Calculated properties

[PBEsol] rock-salt zirconium mononitride (Fm3̄m), substitutional Mg on the Zr site (remark: not checked against measurements): ΔE^f (hydrostatic, ΔV/V0 = -1.5%) = -64 meV, ΔE^f (hydrostatic, ΔV/V0 = +1.5%) = 56 meV, change in defect formation energy at -2% biaxial strain in the (001) plane = -179 meV, change in defect formation energy at +2% biaxial strain in the (001) plane = 82 meV, formation energy relative to the unstrained crystal at -1% strain under [100] uniaxial stress = -34 meV, formation energy relative to the unstrained crystal at +1% strain under [100] uniaxial stress = 21 meV
[PBEsol] C54-titanium disilicide, substitutional Hf on the Ti site (remark: not checked against measurements): ΔE^f (hydrostatic, ΔV/V0 = -1.5%) = 90 meV, ΔE^f (hydrostatic, ΔV/V0 = +1.5%) = -86 meV, change in defect formation energy at -2% biaxial strain in the (001) plane = 206 meV, change in defect formation energy at +2% biaxial strain in the (001) plane = -173 meV, formation energy relative to the unstrained crystal at -1% strain under [100] uniaxial stress = 47 meV, formation energy relative to the unstrained crystal at +1% strain under [100] uniaxial stress = -44 meV
[HSE06] cubic indium(III) oxide, substitutional Cl on the O site, in its lowest form at each charge (remark: not checked against measurements): shift of the defect formation energy on -1.5% hydrostatic volume change, q = +1, Fermi level pinned at the valence band maximum = 196 meV, shift of the defect formation energy on +1.5% hydrostatic volume change, q = +1, Fermi level pinned at the valence band maximum = -192 meV, change in defect formation energy at -2% biaxial strain in the (001) plane, most favorable orientation, charge state +1, Fermi level at the VBM = 230 meV, change in defect formation energy at +2% biaxial strain in the (001) plane, most favorable orientation, charge state +1, Fermi level at the VBM = -287 meV, formation enthalpy change of the defect in charge state +1 with uniaxial loading along [110] to -1% strain, preferred orientation, Fermi energy at the valence-band edge = -2 meV, formation enthalpy change of the defect in charge state +1 with uniaxial loading along [110] to +1% strain, preferred orientation, Fermi energy at the valence-band edge = -100 meV
[HSE06] zinc-blende SiGe (F4̄3m), O at an interstitial site, an ordered alloy, in its lowest form at each charge (remark: not checked against measurements): ΔE^f (q = 0, hydrostatic, ΔV/V0 = -1.5%) = 106 meV, ΔE^f (q = 0, hydrostatic, ΔV/V0 = +1.5%) = -104 meV, ΔEf at -2% biaxial strain in the (001) plane, lowest-energy defect orientation, q = 0 = 173 meV, ΔEf at +2% biaxial strain in the (001) plane, lowest-energy defect orientation, q = 0 = -186 meV, ΔE_form (-1% strain, uniaxial stress ∥ [110], q = 0, most stable orientation) = -4 meV, ΔE_form (+1% strain, uniaxial stress ∥ [110], q = 0, most stable orientation) = -93 meV
[HSE06] hexagonal La2O3 (P-3m1), interstitial H next to interstitial H, in its lowest form at each charge (remark: the pair may not be bound; not checked against measurements): shift of the defect formation energy on -1.5% hydrostatic volume change, q = -2, Fermi level pinned at the valence band maximum = 80 meV, shift of the defect formation energy on +1.5% hydrostatic volume change, q = -2, Fermi level pinned at the valence band maximum = -88 meV, formation energy at -2% (001) biaxial strain relative to the unstrained crystal, charge state -2, Fermi level at the valence band maximum = 290 meV, formation energy at +2% (001) biaxial strain relative to the unstrained crystal, charge state -2, Fermi level at the valence band maximum = -473 meV, formation enthalpy change of the defect in charge state -2 with uniaxial loading along [100] to -1% strain, preferred orientation, Fermi energy at the valence-band edge = -46 meV, formation enthalpy change of the defect in charge state -2 with uniaxial loading along [100] to +1% strain, preferred orientation, Fermi energy at the valence-band edge = -68 meV
[HSE06] rutile stannic oxide, missing O atom, in its lowest form at each charge (remark: not checked against measurements): ΔE^f (q = 0, hydrostatic, ΔV/V0 = -1.5%) = 4 meV, ΔE^f (q = 0, hydrostatic, ΔV/V0 = +1.5%) = -34 meV, formation enthalpy change of the defect in charge state 0 with -2% equibiaxial strain in the (001) plane = -55 meV, formation enthalpy change of the defect in charge state 0 with +2% equibiaxial strain in the (001) plane = -165 meV, formation energy relative to the unstrained crystal at -1% strain under [100] uniaxial stress, defect charge 0 = 4 meV, formation energy relative to the unstrained crystal at +1% strain under [100] uniaxial stress, defect charge 0 = -9 meV
[HSE06] monoclinic gallium(III) oxide, defect pair of a missing Ga atom and substitutional Ge on the Ga site, in its lowest form at each charge (remark: the supercell may bias an open shell's anisotropy; not checked against measurements): ΔE^f (q = 0, hydrostatic, ΔV/V0 = -1.5%) = -112 meV, ΔE^f (q = 0, hydrostatic, ΔV/V0 = +1.5%) = 94 meV, formation enthalpy change of the defect in charge state 0 with -2% equibiaxial strain in the (001) plane = -483 meV, formation enthalpy change of the defect in charge state 0 with +2% equibiaxial strain in the (001) plane = 465 meV, formation energy relative to the unstrained crystal at -1% strain under [100] uniaxial stress, defect charge 0 = -6 meV, formation energy relative to the unstrained crystal at +1% strain under [100] uniaxial stress, defect charge 0 = 5 meV
[HSE06] ferroelectric orthorhombic hafnia, defect pair of substitutional C on the O site and substitutional C on the O site, in its lowest form at each charge (remark: not checked against measurements): shift of the defect formation energy on -1.5% hydrostatic volume change, q = +2, Fermi level pinned at the valence band maximum = 178 meV, shift of the defect formation energy on +1.5% hydrostatic volume change, q = +2, Fermi level pinned at the valence band maximum = -188 meV, formation energy at -2% (001) biaxial strain relative to the unstrained crystal, charge state +2, Fermi level at the valence band maximum = 664 meV, formation energy at +2% (001) biaxial strain relative to the unstrained crystal, charge state +2, Fermi level at the valence band maximum = -690 meV, strain-induced shift in formation energy for charge state q = +2 with EF at the valence band maximum, uniaxial stress along [100], ε = -1% = 129 meV, strain-induced shift in formation energy for charge state q = +2 with EF at the valence band maximum, uniaxial stress along [100], ε = +1% = -137 meV
[HSE06] zinc-blende GaP (F-43m), Ti on Ga's site, in its lowest form at each charge (remark: not checked against measurements): ΔE^f (q = 0, hydrostatic, ΔV/V0 = -1.5%) = 50 meV, ΔE^f (q = 0, hydrostatic, ΔV/V0 = +1.5%) = -48 meV, ΔEf at -2% biaxial strain in the (001) plane, lowest-energy defect orientation, q = 0 = 15 meV, ΔEf at +2% biaxial strain in the (001) plane, lowest-energy defect orientation, q = 0 = -116 meV, ΔE_form (-1% strain, uniaxial stress ∥ [110], q = 0, most stable orientation) = 5 meV, ΔE_form (+1% strain, uniaxial stress ∥ [110], q = 0, most stable orientation) = -26 meV
[PBEsol] theta-CuAl2 (I4/mcm), vacancy of Al (remark: not checked against measurements): ΔE^f (hydrostatic, ΔV/V0 = -1.5%) = -51 meV, ΔE^f (hydrostatic, ΔV/V0 = +1.5%) = 44 meV, change in defect formation energy at -2% biaxial strain in the (001) plane = -50 meV, change in defect formation energy at +2% biaxial strain in the (001) plane = -31 meV, formation energy relative to the unstrained crystal at -1% strain under [100] uniaxial stress = -6 meV, formation energy relative to the unstrained crystal at +1% strain under [100] uniaxial stress = -2 meV
[HSE06] HfZrO4 (Pc), Rh on Hf's site, an ordered alloy, in its lowest form at each charge (remark: the supercell may bias an open shell's anisotropy; not checked against measurements): shift of the defect formation energy on -1.5% hydrostatic volume change, q = +1, Fermi level pinned at the valence band maximum = 15 meV, shift of the defect formation energy on +1.5% hydrostatic volume change, q = +1, Fermi level pinned at the valence band maximum = -36 meV, formation energy at -2% (001) biaxial strain relative to the unstrained crystal, charge state +1, Fermi level at the valence band maximum = -11 meV, formation energy at +2% (001) biaxial strain relative to the unstrained crystal, charge state +1, Fermi level at the valence band maximum = -122 meV, strain-induced shift in formation energy for charge state q = +1 with EF at the valence band maximum, uniaxial stress along [100], ε = -1% = 78 meV, strain-induced shift in formation energy for charge state q = +1 with EF at the valence band maximum, uniaxial stress along [100], ε = +1% = -89 meV
[HSE06] alpha-quartz SiO2 (P3221), Sc on Si's site, in its lowest form at each charge (remark: not checked against measurements): shift of the defect formation energy on -1.5% hydrostatic volume change, q = -1, Fermi level pinned at the valence band maximum = 73 meV, shift of the defect formation energy on +1.5% hydrostatic volume change, q = -1, Fermi level pinned at the valence band maximum = -72 meV, formation energy at -2% (001) biaxial strain relative to the unstrained crystal, charge state -1, Fermi level at the valence band maximum = 194 meV, formation energy at +2% (001) biaxial strain relative to the unstrained crystal, charge state -1, Fermi level at the valence band maximum = -203 meV, formation enthalpy change of the defect in charge state -1 with uniaxial loading along [100] to -1% strain, preferred orientation, Fermi energy at the valence-band edge = -3 meV, formation enthalpy change of the defect in charge state -1 with uniaxial loading along [100] to +1% strain, preferred orientation, Fermi energy at the valence-band edge = -85 meV
[HSE06] wurtzite gallium(III) nitride (P6₃mc), substitutional Cl on the N site, in its lowest form at each charge (remark: not checked against measurements): shift of the defect formation energy on -1.5% hydrostatic volume change, q = +2, Fermi level pinned at the valence band maximum = 272 meV, shift of the defect formation energy on +1.5% hydrostatic volume change, q = +2, Fermi level pinned at the valence band maximum = -265 meV, formation energy at -2% (001) biaxial strain relative to the unstrained crystal, charge state +2, Fermi level at the valence band maximum = 688 meV, formation energy at +2% (001) biaxial strain relative to the unstrained crystal, charge state +2, Fermi level at the valence band maximum = -398 meV, strain-induced shift in formation energy for charge state q = +2 with EF at the valence band maximum, uniaxial stress along [100], ε = -1% = 189 meV, strain-induced shift in formation energy for charge state q = +2 with EF at the valence band maximum, uniaxial stress along [100], ε = +1% = -44 meV
[HSE06] diamond (carbon), N on a lattice site, in its lowest form at each charge: ΔE^f (q = 0, hydrostatic, ΔV/V0 = -1.5%) = 66 meV, ΔE^f (q = 0, hydrostatic, ΔV/V0 = +1.5%) = -66 meV, ΔEf at -2% biaxial strain in the (001) plane, lowest-energy defect orientation, q = 0 = 137 meV, ΔEf at +2% biaxial strain in the (001) plane, lowest-energy defect orientation, q = 0 = -174 meV, ΔE_form (-1% strain, uniaxial stress ∥ [110], q = 0, most stable orientation) = -42 meV, ΔE_form (+1% strain, uniaxial stress ∥ [110], q = 0, most stable orientation) = -123 meV
[HSE06] 4H-silicon carbide, substitutional Ga on the Si site, in its lowest form at each charge (remark: not checked against measurements): shift of the defect formation energy on -1.5% hydrostatic volume change, q = -1, Fermi level pinned at the valence band maximum = 100 meV, shift of the defect formation energy on +1.5% hydrostatic volume change, q = -1, Fermi level pinned at the valence band maximum = -99 meV, formation energy at -2% (001) biaxial strain relative to the unstrained crystal, charge state -1, Fermi level at the valence band maximum = 162 meV, formation energy at +2% (001) biaxial strain relative to the unstrained crystal, charge state -1, Fermi level at the valence band maximum = -331 meV, formation enthalpy change of the defect in charge state -1 with uniaxial loading along [100] to -1% strain, preferred orientation, Fermi energy at the valence-band edge = -21 meV, formation enthalpy change of the defect in charge state -1 with uniaxial loading along [100] to +1% strain, preferred orientation, Fermi energy at the valence-band edge = -85 meV
[HSE06] beta-Si3N4 (P63/m), Sb on N's site, in its lowest form at each charge (remark: not checked against measurements): ΔE^f (q = 0, hydrostatic, ΔV/V0 = -1.5%) = 368 meV, ΔE^f (q = 0, hydrostatic, ΔV/V0 = +1.5%) = -373 meV, formation enthalpy change of the defect in charge state 0 with -2% equibiaxial strain in the (001) plane = 709 meV, formation enthalpy change of the defect in charge state 0 with +2% equibiaxial strain in the (001) plane = -761 meV, ΔE_form (-1% strain, uniaxial stress ∥ [100], q = 0, most stable orientation) = -105 meV, ΔE_form (+1% strain, uniaxial stress ∥ [100], q = 0, most stable orientation) = -285 meV
[HSE06] diamond-cubic Ge (Fd-3m), Sn on Ge's site, in its lowest form at each charge: ΔE^f (q = 0, hydrostatic, ΔV/V0 = -1.5%) = 74 meV, ΔE^f (q = 0, hydrostatic, ΔV/V0 = +1.5%) = -71 meV, formation enthalpy change of the defect in charge state 0 with -2% equibiaxial strain in the (001) plane = 129 meV, formation enthalpy change of the defect in charge state 0 with +2% equibiaxial strain in the (001) plane = -123 meV, formation energy relative to the unstrained crystal at -1% strain under [110] uniaxial stress, defect charge 0 = 31 meV, formation energy relative to the unstrained crystal at +1% strain under [110] uniaxial stress, defect charge 0 = -31 meV
[HSE06] InGaZnO4 (P2/m), Rh on Ga's site, with its cations ordered, in its lowest form at each charge (remark: the supercell may bias an open shell's anisotropy; not checked against measurements): shift of the defect formation energy on -1.5% hydrostatic volume change, q = +1, Fermi level pinned at the valence band maximum = 86 meV, shift of the defect formation energy on +1.5% hydrostatic volume change, q = +1, Fermi level pinned at the valence band maximum = -82 meV, formation energy at -2% (001) biaxial strain relative to the unstrained crystal, charge state +1, Fermi level at the valence band maximum = 9 meV, formation energy at +2% (001) biaxial strain relative to the unstrained crystal, charge state +1, Fermi level at the valence band maximum = -13 meV, strain-induced shift in formation energy for charge state q = +1 with EF at the valence band maximum, uniaxial stress along [100], ε = -1% = -25 meV, strain-induced shift in formation energy for charge state q = +1 with EF at the valence band maximum, uniaxial stress along [100], ε = +1% = 23 meV
[HSE06] baddeleyite (zirconium dioxide), substitutional Ag on the Zr site, in its lowest form at each charge (remark: not checked against measurements): shift of the defect formation energy on -1.5% hydrostatic volume change, q = -3, Fermi level pinned at the valence band maximum = 221 meV, shift of the defect formation energy on +1.5% hydrostatic volume change, q = -3, Fermi level pinned at the valence band maximum = -207 meV, formation energy at -2% (001) biaxial strain relative to the unstrained crystal, charge state -3, Fermi level at the valence band maximum = 703 meV, formation energy at +2% (001) biaxial strain relative to the unstrained crystal, charge state -3, Fermi level at the valence band maximum = -623 meV, strain-induced shift in formation energy for charge state q = -3 with EF at the valence band maximum, uniaxial stress along [100], ε = -1% = 155 meV, strain-induced shift in formation energy for charge state q = -3 with EF at the valence band maximum, uniaxial stress along [100], ε = +1% = -166 meV
[HSE06] theta-aluminum oxide, H at an interstitial site, in its lowest form at each charge (remark: not checked against measurements): shift of the defect formation energy on -1.5% hydrostatic volume change, q = -1, Fermi level pinned at the valence band maximum = 109 meV, shift of the defect formation energy on +1.5% hydrostatic volume change, q = -1, Fermi level pinned at the valence band maximum = -104 meV, formation energy at -2% (001) biaxial strain relative to the unstrained crystal, charge state -1, Fermi level at the valence band maximum = 139 meV, formation energy at +2% (001) biaxial strain relative to the unstrained crystal, charge state -1, Fermi level at the valence band maximum = -111 meV, strain-induced shift in formation energy for charge state q = -1 with EF at the valence band maximum, uniaxial stress along [100], ε = -1% = 52 meV, strain-induced shift in formation energy for charge state q = -1 with EF at the valence band maximum, uniaxial stress along [100], ε = +1% = -45 meV
[HSE06] CuAu-I ordered InGaAs₂ (P4̄m2), defect pair of H at an interstitial site and substitutional Si on the In site, an ordered alloy, in its lowest form at each charge (remark: the pair may not be bound; not checked against measurements): shift of the defect formation energy on -1.5% hydrostatic volume change, q = +2, Fermi level pinned at the valence band maximum = 20 meV, shift of the defect formation energy on +1.5% hydrostatic volume change, q = +2, Fermi level pinned at the valence band maximum = -21 meV, formation energy at -2% (001) biaxial strain relative to the unstrained crystal, charge state +2, Fermi level at the valence band maximum = 208 meV, formation energy at +2% (001) biaxial strain relative to the unstrained crystal, charge state +2, Fermi level at the valence band maximum = -128 meV, E_form(ε = -1%) − E_form(ε = 0), uniaxial σ ∥ [100] in tetragonal indexing, q = +2, EF = EV, lowest-energy orientation = 110 meV, E_form(ε = +1%) − E_form(ε = 0), uniaxial σ ∥ [100] in tetragonal indexing, q = +2, EF = EV, lowest-energy orientation = 2 meV
[HSE06] HfSiO₄ (hafnium orthosilicate) (I4₁/amd), substitutional Bi on the Hf site, in its lowest form at each charge (remark: the supercell may bias an open shell's anisotropy; not checked against measurements): ΔE^f (q = 0, hydrostatic, ΔV/V0 = -1.5%) = 174 meV, ΔE^f (q = 0, hydrostatic, ΔV/V0 = +1.5%) = -172 meV, formation enthalpy change of the defect in charge state 0 with -2% equibiaxial strain in the (001) plane = 293 meV, formation enthalpy change of the defect in charge state 0 with +2% equibiaxial strain in the (001) plane = -277 meV, formation energy relative to the unstrained crystal at -1% strain under [100] uniaxial stress, defect charge 0 = 69 meV, formation energy relative to the unstrained crystal at +1% strain under [100] uniaxial stress, defect charge 0 = -67 meV
[RPBE] hcp cobalt (P6₃/mmc), Ru on a lattice site (remark: this method missed its lab check): ΔE^f (hydrostatic, ΔV/V0 = -1.5%) = 68 meV, ΔE^f (hydrostatic, ΔV/V0 = +1.5%) = -67 meV, change in defect formation energy at -2% biaxial strain in the (001) plane = 153 meV, change in defect formation energy at +2% biaxial strain in the (001) plane = -136 meV, formation energy relative to the unstrained crystal at -1% strain under [100] uniaxial stress = 21 meV, formation energy relative to the unstrained crystal at +1% strain under [100] uniaxial stress = -20 meV
[HSE06] sinoite (disilicon dinitride oxide), substitutional Cr on the Si site, in its lowest form at each charge (remark: the supercell may bias an open shell's anisotropy; not checked against measurements): shift of the defect formation energy on -1.5% hydrostatic volume change, q = -2, Fermi level pinned at the valence band maximum = 208 meV, shift of the defect formation energy on +1.5% hydrostatic volume change, q = -2, Fermi level pinned at the valence band maximum = -212 meV, formation energy at -2% (001) biaxial strain relative to the unstrained crystal, charge state -2, Fermi level at the valence band maximum = 510 meV, formation energy at +2% (001) biaxial strain relative to the unstrained crystal, charge state -2, Fermi level at the valence band maximum = -569 meV, strain-induced shift in formation energy for charge state q = -2 with EF at the valence band maximum, uniaxial stress along [100], ε = -1% = 126 meV, strain-induced shift in formation energy for charge state q = -2 with EF at the valence band maximum, uniaxial stress along [100], ε = +1% = -145 meV